Simulation summary

Q: What does AM05 give for Sc substituting for Y in M'-YTaO4 in P2/c (1 in 4) (remark: doubtful: it includes the strain energy of another functional's geometry)?
A: The substitution energy E_sub is 0.9 eV.

Task: estimate the PBEsol result for a Cr-for-Mo substitution (Cr(Mo)) (site 2 of 2) in Co₃Mo₂Ru₃ in P-6m2, #187 (sublattice concentration 1/6).
Answer: substitution energy E_sub 0.5 eV

Q: What does PET-OMat-S (machine-learned potential) give for a S-for-Te substitution (S(Te)) in InTe in Fm-3m, #225 (sublattice concentration 1/16)?
A: The substitution energy E_sub is 0.0 eV.

Task: estimate the r2SCAN result for a Sc-for-Mg substitution (Sc(Mg)) in chalcopyrite As₂MgSi (sublattice concentration 1/16).
Answer: substitution energy E_sub 0.4 eV

Task: estimate the r2SCAN result for an Y-for-Mo substitution (Y(Mo)) in MoO₃-II (sublattice concentration 1/8) (remark: doubtful: it includes the strain energy of another functional's geometry).
Answer: substitution energy E_sub 1.9 eV

Q: What does MACE-MPA-0 (machine-learned potential) give for an In-for-Mn substitution (In(Mn)) in MnSe₄Y₂ in I4₁/amd, #141 (sublattice concentration 1/4)?
A: The substitution energy E_sub is 0.0 eV.

Task: estimate the LDA result for a Co-for-Ni substitution (Co(Ni)) in Ni₂Si₂Zr in I4/mmm, #139 (sublattice concentration 1/10) (remark: doubtful: it includes the strain energy of another functional's geometry).
Answer: substitution energy E_sub 0.2 eV

Q: What does WC give for an Ag-for-Ru substitution (Ag(Ru)) in Al₄Ni₂RhRu in P4/mmm, #123 (sublattice concentration 1/4) (remark: doubtful: it includes the strain energy of another functional's geometry)?
A: The substitution energy E_sub is 1.6 eV.

Q: What does MACE-MPA-0 (machine-learned potential) give for a La-for-Y substitution (La(Y)) in FePt₃Si₄Y₂ in C222, #21 (sublattice concentration 1/6)?
A: The substitution energy E_sub is 0.1 eV.

Q: What does r2SCAN give for an Y-for-Ca substitution (Y(Ca)) in AuCaSr₂ in Cmcm, #63 (sublattice concentration 1/6)?
A: The substitution energy E_sub is 0.5 eV.

Task: estimate the PBEsol result for Sb substituting for As in HfTiAsP in P-3m1 (1 in 8).
Answer: substitution energy E_sub 1.0 eV

Task: estimate the PBEsol result for a Cs-for-Ba substitution (Cs(Ba)) in BaPt₄Si₄ in I4/m, #87 (sublattice concentration 1/4).
Answer: substitution energy E_sub 1.8 eV

Task: estimate the PET-MAD-S 1.6 (machine-learned potential) result for an As-for-Si substitution (As(Si)) (site 2 of 2) in Ru₅Si₄Ti in P4/mmm, #123 (sublattice concentration 1/16).
Answer: substitution energy E_sub 1.8 eV

Task: estimate the PET-OMat-S (machine-learned potential) result for a Hf-for-Sc substitution (Hf(Sc)) in LaLuO₆Sc₂ in Imm2, #44 (sublattice concentration 1/6).
Answer: substitution energy E_sub 0.3 eV

Task: estimate the r2SCAN result for Ta substituting for Cr (site 3 of 3) in Ba5Cr5O14 in P-3m1 (1 in 5) (remark: not the ground state; doubtful).
Answer: substitution energy E_sub -2.9 eV

Q: What does GAM give for a P-for-N substitution (P(N)) (next to 1 Y and 5 Zr) in N₃YZr₂ in I4/mmm, #139 (sublattice concentration 1/15)?
A: The substitution energy E_sub is 1.6 eV.

Task: estimate the LDA result for a Ru-for-Ta substitution (Ru(Ta)) in rhombohedral Ba₂BiO₆Ta (sublattice concentration 1/4) (remark: doubtful: it includes the strain energy of another functional's geometry).
Answer: substitution energy E_sub 7.6 eV

Q: What does mBEEF give for a Ru-for-Rh substitution (Ru(Rh)) in MnPRh in P31m, #157 (sublattice concentration 1/9) (remark: doubtful: it includes the strain energy of another functional's geometry)?
A: The substitution energy E_sub is 0.3 eV.

Task: estimate the r2SCAN+SOC result for P substituting for S (next to 2 Ca and 4 Sn) in CaSn3S4 in Cmmm (1 in 16) (remark: doubtful: it includes the strain energy of another functional's geometry).
Answer: substitution energy E_sub 1.4 eV

Task: estimate the r2SCAN result for a Zr-for-Ca substitution (Zr(Ca)) (12-fold site) in Ca₃Ga₉Zn₂ in C2/m, #12 (sublattice concentration 1/6).
Answer: substitution energy E_sub 0.7 eV

Task: estimate the r2SCAN result for a Sb-for-Bi substitution (Sb(Bi)) in BaBiLi in P6₃/mmc, #194 (sublattice concentration 1/8).
Answer: substitution energy E_sub -0.3 eV

Task: estimate the BEEF-vdW result for an As-for-Si substitution (As(Si)) in ordered Ge₀.₇₅Si₀.₂₅ in R-3, #148 (sublattice concentration 1/16) (remark: doubtful: it includes the strain energy of another functional's geometry).
Answer: substitution energy E_sub -0.1 eV

Q: What does r2SCAN give for Ta substituting for Mo (site 1 of 2) in Mo2RhCo5 in Amm2 (1 in 8) (remark: doubtful)?
A: The substitution energy E_sub is -1.0 eV.

Task: estimate the N12 result for a Sn-for-As substitution (Sn(As)) (site 2 of 2) in ordered InAs₀.₇₅Sb₀.₂₅ in I-42m, #121 (sublattice concentration 1/12).
Answer: substitution energy E_sub 1.2 eV